Simulation summary

According to GGA-PBEsol, LiCdAlTe₃ (space group Cm) has an electron band mass of 0.18 m0.

At the GGA-PBEsol level, Ba₂ScAgO₄ (space group P4/mmm) shows an electron band mass of 1.63 m0.

At the r²SCAN+D3(BJ)-ATM level, Na₂ScBiS₄ (space group P2/m) (remark: doubtful) shows an electron band mass of 0.91 m0.

According to r²SCAN+rVV10, Sr3Ca3As4P2 (space group P-62m) has an electron band mass of 0.23 m0.

According to GAM, RbCd₂BO₃Cl₂ (space group R32) has an electron band mass of 0.50 m0.

At the LAK level, Ba₂InPO₆ (space group Fm-3m) shows an electron band mass of 0.22 m0.

According to r²SCAN, Rb₂PoI₆ (space group I4/m) has an electron band mass of 0.53 m0.

According to rVV10, NbS2IBr (space group P-1) has an electron band mass of 1.23 m0.

At the r²SCAN level, InGaAlN₃ (space group Pmm2) shows an electron band mass of 0.18 m0.

At the LAK level, LiAgZnBr4 (space group I-4) shows an electron band mass of 0.36 m0.

According to GGA-PBEsol, Ba₂LiAgP₂ (space group C2/m) (remark: doubtful) has an electron band mass of 0.37 m0.

At the GGA-PBEsol level, FrNa₂AsO₄ (space group I-42m) shows an electron band mass of 0.37 m0.

According to LDA, NaAsF₆ (space group R-3) has an electron band mass of 0.94 m0.

At the WC level, Ba₆Se₃TeS₂ (space group C2/m) (remark: doubtful) shows an electron band mass of 0.37 m0.

According to LDA, AuIrS2 (space group R-3m) has an electron band mass of 0.37 m0.

According to SCAN, LiHfRhSi (space group F-43m) (remark: doubtful) has an electron band mass of 4.19 m0.

At the r²SCAN+D3(BJ) level, Ag₂NaAsSe₄ (space group I-4) shows an electron band mass of 0.15 m0.

At the GGA-PBEsol level, SrLu2Se4 (space group Fd-3m) shows an electron band mass of 0.46 m0.

According to r²SCAN+D3(BJ), wolframite-type MgMoO4 (space group P2/c) has an electron band mass of 1.81 m0.

At the r²SCAN+D3(BJ)-ATM level, BaSrO₄ (space group Pmmn) (2 + 2 superlattice) shows an electron band mass of 0.71 m0.

According to r²SCAN+D3(BJ), Sb2SnSe5 (space group P1) has an electron band mass of 0.75 m0.

According to MS-B86bl, CsRb2Au3Br6 (space group C2/m) has an electron band mass of 0.68 m0.

At the r²SCAN level, CsRhSe₂ (space group P-3m1) shows an electron band mass of 0.41 m0.

At the HLE17 level, SrBePH (space group P3m1) shows an electron band mass of 0.62 m0.

According to r²SCAN, Zn2GeSiN4 (space group I-4) has an electron band mass of 0.26 m0.

According to LDA (VWN), Cs₂Sr₂PBi (space group P4mm) has an electron band mass of 0.17 m0.

According to r²SCAN+D3(BJ), BaCaMg4Sb2Bi2 (space group Cm) (remark: doubtful) has an electron band mass of 0.33 m0.

According to r²SCAN, Sr₂Ca₄P₃At₃ (space group C2/m) (remark: doubtful) has an electron band mass of 0.48 m0.

At the PBEsol+D3(BJ) level, BeHgS₂ (space group Cm) shows an electron band mass of 0.19 m0.

At the GGA-PBEsol level, CsRbPb₂I₆ (space group Pmn2₁) shows an electron band mass of 0.48 m0.

At the r²SCAN level, Lu₂HfO₅ (space group C2/c) (remark: doubtful: two programs disagree under PBEsol) shows an electron band mass of 1.68 m0.

At the r²SCAN+rVV10 level, LuTiNO₂ (space group I2₁2₁2₁) shows an electron band mass of 0.75 m0.